Calculated properties

With DFT-LDA, we obtain for tetragonal GaO2Tl [P4mm] (remark: doubtful) a harmonic mean of the directional hole effective masses of 1.149 m0.
With mBJ, we obtain for monoclinic Al3GaO12Zn6 [Cm] a harmonic mean of the directional hole effective masses of 1.806 m0.
Calculations on hexagonal CuLiNa2Se2 [P-6m2] with DFT (PBEsol) (remark: doubtful: the gap is so narrow that the bands may be inverted) yield a harmonic mean of the directional hole effective masses of 0.127 m0.
With optB88-vdW, we obtain for rhombohedral AsLi2O6Sb [R-3] (R-3 order with 100% unlike pairs) (remark: doubtful) a harmonic mean of the directional hole effective masses of 3.356 m0.
Calculations on trigonal Cd2HgS4Zn [P3m1] with TPSS yield a harmonic mean of the directional hole effective masses of 0.311 m0.
With DFT-LDA, we obtain for tetragonal AlGaMgSe4 [I-4] a harmonic mean of the directional hole effective masses of 0.393 m0.
Calculations on MgGe2ZrO5 [P3m1] (+0.75% biaxial strain in the (0001) plane) with rVV10 yield a harmonic mean of the directional hole effective masses of 4.766 m0, an energy relative to the unstrained structure of 1.309 meV per atom and an average in-plane stress (tensile positive) of 1.783 GPa.
With DFT (PBEsol), we obtain for tetragonal indium(III) phosphate [I41/amd] a harmonic mean of the directional hole effective masses of 3.809 m0, an arithmetic mean of the Voigt and Reuss shear moduli of 62.01 GPa, a Young's modulus (Voigt–Reuss–Hill average) of 163.5 GPa, a c11 of 237.6 GPa and a c12 of 39.83 GPa.
Calculations on BaSrZr2O6 [Fm-3m] (at 4 GPa) with vdW-DF yield a harmonic mean of the directional hole effective masses of 1.232 m0.
With RPBE, we obtain for tetragonal silicon diselenide [I-42d] a harmonic mean of the directional hole effective masses of 1.089 m0.
Calculations on trigonal GeO8Si3 [P3] (-1.5% biaxial strain in the (0001) plane, other dimensions held) with DFT (PBE) yield a harmonic mean of the directional hole effective masses of 1.939 m0, an energy relative to the unstrained structure of 2.246 meV per atom and an average in-plane stress (tensile positive) of -1.162 GPa.
With DFT (PBE), we obtain for wurtzite magnesium telluride (-1.5% biaxial strain in the (10-10) plane) a harmonic mean of the directional hole effective masses of 0.456 m0, an energy relative to the unstrained structure of 2.521 meV per atom and an average in-plane stress (tensile positive) of -0.772 GPa.
Calculations on a sheet of GeSe (+0.75% uniaxial strain along a shortest lattice vector) with revTPSS yield a harmonic mean of the directional hole effective masses of 0.114 m0.
Calculations on tetragonal Al5As4P [I-4] with DFT-LDA yield a harmonic mean of the directional hole effective masses of 0.259 m0.
Calculations on trigonal Al4GaInN6 [P3m1] (+0.75% biaxial strain in the (0001) plane) with DFT (PBEsol) yield a harmonic mean of the directional hole effective masses of 0.773 m0, an energy relative to the unstrained structure of 1.474 meV per atom and an average in-plane stress (tensile positive) of 2.873 GPa.
Calculations on a sheet of SiPH6F with TPSS yield a harmonic mean of the directional hole effective masses of 3.412 m0.
With DFT (PBE), we obtain for orthorhombic Hf2KO6Sc [Pmm2] (remark: doubtful) a harmonic mean of the directional hole effective masses of 1.794 m0.
With SCAN, we obtain for zinc blende aluminum arsenide [F-43m] (+1.2% uniaxial strain along [001]) a harmonic mean of the directional hole effective masses of 0.275 m0, an energy relative to the unstrained structure of 0.840 meV per atom and a uniaxial normal stress (compression negative) of 1.000 GPa.
Calculations on zabuyelite (lithium carbonate) [C2/c] (-2.25% biaxial strain in the (100) plane) with GLLB-SC (remark: doubtful) yield a harmonic mean of the directional hole effective masses of 6.224 m0.
With GFN1-xTB (tight binding), we obtain for AlB5N6 [P-62m] (at 1.5 GPa) a harmonic mean of the directional hole effective masses of 1.347 m0.
Calculations on Cs2Sn4Cl5Br5 [Cm] with DFT (PBEsol) (remark: doubtful) yield a harmonic mean of the directional hole effective masses of 3.735 m0.
Calculations on tetragonal BaCaO6Ti2 [P4mm] (-1% uniaxial strain along [110]) with DFT (PBE) yield a harmonic mean of the directional hole effective masses of 1.587 m0, an energy relative to the unstrained structure of 0.431 meV per atom and a uniaxial normal stress (compression negative) of -1.379 GPa.
With GLLB-SC, we obtain for PAsO4 [Pnma] (-1% biaxial strain in the (100) plane) a harmonic mean of the directional hole effective masses of 2.542 m0.
Calculations on monoclinic O8SiSn3 [C2/m] with DFT (PBEsol) yield a harmonic mean of the directional hole effective masses of 1.467 m0.